- americium antimonide (AmSb) [R-3m]: DFT-r2SCAN density of states within about 0.4 eV of the Fermi level 1.839 states/eV per atom, largest spin moment on one atom 6.499 μB
- Ti-Cu-Al compound TiCu2Al [P2/m], V_Ti^0, 36-atom supercell: DFT-PBEsol density of states within about 0.4 eV of the Fermi level 0.746 states/eV per atom
- ordered Pt4Zn0.5Cd2.5Al [Amm2]: r²SCAN+SOC density of states within about 0.4 eV of the Fermi level 0.242 states/eV per atom
- calcium lanthanum nitride (Ca2LaN2) [R-3m], V_Ca^0, 35-atom supercell: HSE06+D3(BJ) density of states within about 0.4 eV of the Fermi level 0.136 states/eV per atom
- Y-Ru-Ni-Ga compound Y2RuNiGa4 [Amm2], H_i^0, 32-atom supercell: DFT-HSE06 density of states within about 0.4 eV of the Fermi level 0.448 states/eV per atom
- Fe-Co compound Fe3Co4 [R3m]: DFT-r2SCAN density of states within about 0.4 eV of the Fermi level 0.663 states/eV per atom, spin polarisation near the Fermi level -62.79 %, largest spin moment on one atom 2.861 μB
- Nb6CoRh [Pm-3]: WC density of states within about 0.4 eV of the Fermi level 0.982 states/eV per atom, energy of mixing from Nb3Rh and Nb3Co in the Pm-3n structure 4.152 meV/atom
- Ga6Al2N5P3 [Cm]: DFT-PBEsol density of states within about 0.4 eV of the Fermi level 0.040 states/eV per atom
- Sc-Ru-Ni compound Sc2Ru3Ni [R-3m], Mn_Sc, on 1 of 8 sublattice sites: DFT-HSE06 density of states within about 0.4 eV of the Fermi level 0.426 states/eV per atom, spin polarisation near the Fermi level 1.55 %, net spin moment of the cell 4.941 μB, largest spin moment on one atom 4.495 μB
- Ti-Ru-Cu compound Ti6RuCu5 [Cm], V_Ti^0 (site 3 of 4), 36-atom supercell: DFT-HSE06 density of states within about 0.4 eV of the Fermi level 0.568 states/eV per atom
- Pd3Sn2S2 [I213], Te substituting for S, 1 in 8: DFT (LDA) density of states within about 0.4 eV of the Fermi level 0.333 states/eV per atom
- infinite-layer CaCuO2, Na_Cu, on 1 of 8 sublattice sites: DFT-r2SCAN density of states within about 0.4 eV of the Fermi level 0.150 states/eV per atom
- La-Zr-Ir compound LaZr2Ir2 [I4/mmm], La_Zr^0, 25-atom supercell: r²SCAN+SOC density of states within about 0.4 eV of the Fermi level 0.710 states/eV per atom
- Ba2SrSn2Sb4 [C2/m], Ge substituting for Sb (7-fold site), 1 in 16: SG4 density of states within about 0.4 eV of the Fermi level 0.292 states/eV per atom
- niobium copper silicide (Nb5Cu4Si4) [I4/m]: r²SCAN+SOC density of states within about 0.4 eV of the Fermi level 0.313 states/eV per atom
- Ti-Mn-Ir compound Ti5MnIr6 [Immm], Mn_Ir^0 (13-fold site), 24-atom supercell: DFT-PBEsol density of states within about 0.4 eV of the Fermi level 0.661 states/eV per atom, spin polarisation near the Fermi level -7.69 %, net spin moment of the cell 2.531 μB, largest spin moment on one atom 1.900 μB